DFT results

1. CsKAl2Te4 (C2): hybrid DFT (HSE06) (remark: doubtful: the cell and its end members may not have kept one structure) E_mix (ref. CsAlTe2 and KAlTe2, both C2/c) 11.69 meV atom⁻¹